## Sr3Fe2GaO9 (space group P-3m1, No. 164), neutral O vacancy (V_O) (next to 2 Fe), calculated in a cell of 45 atoms
r2SCAN+rVV10 results
density of states within about 0.4 eV of the Fermi energy: 0.114 states/eV per atom
degree of spin polarisation around EF: 85.01 %
M_tot per cell: 23 μB
highest spin moment of any atom: 3.162 μB

## PdNi4AlP (space group P4/mmm, No. 123), Ge-for-Al substitution (Ge_Al), 1 in every 4 substituted
HISS results
density of states within about 0.4 eV of the Fermi energy: 0.194 states/eV per atom

## Ba3CaGa3 (space group P63/mmc, No. 194), neutral Ca vacancy (V_Ca), calculated in a cell of 42 atoms
mBEEF results
density of states within about 0.4 eV of the Fermi energy: 0.611 states/eV per atom

## Hf2S (space group P63/mmc), In substituting for Hf, 1 in 16
TM results
density of states within about 0.4 eV of the Fermi energy: 0.389 states/eV per atom

## Ca4Ag3Ge (space group R-3m, No. 166), neutral antisite Ag on the Ge sublattice (Ag_Ge), calculated in a cell of 32 atoms
HSE12s results
density of states within about 0.4 eV of the Fermi energy: 0.397 states/eV per atom

## Nb2WMo8 (space group C2/m, No. 12)
GGA-PBEsol results
density of states within about 0.4 eV of the Fermi energy: 0.537 states/eV per atom

## Y6Si2AsTe3 (space group P-1, No. 2), neutral Y vacancy (V_Y) (next to 3 Si and 3 Te), calculated in a cell of 36 atoms
r2SCAN+D3(BJ)+SOC results
density of states within about 0.4 eV of the Fermi energy: 0.235 states/eV per atom

## LaSc5Al4 (space group P4/mmm, No. 123), Ba-for-La substitution (Ba_La), 1 in every 4 substituted
GGA-PBEsol results
density of states within about 0.4 eV of the Fermi energy: 0.679 states/eV per atom

## Ti2AlC MAX phase (space group P63/mmc, No. 194), N-for-C substitution (N_C), 1 in every 8 substituted
HSE results
density of states within about 0.4 eV of the Fermi energy: 0.273 states/eV per atom

## GeSi3C3Sn (space group P3m1)
LDA results
density of states within about 0.4 eV of the Fermi energy: 0.130 states/eV per atom

## NbTi5Si6 (space group Immm)
r2SCAN+SOC results
density of states within about 0.4 eV of the Fermi energy: 0.546 states/eV per atom

## TaRu2Rh (space group P4/mmm, No. 123), neutral antisite Rh on the Ta sublattice (Rh_Ta), calculated in a cell of 32 atoms
r²SCAN results
density of states within about 0.4 eV of the Fermi energy: 0.905 states/eV per atom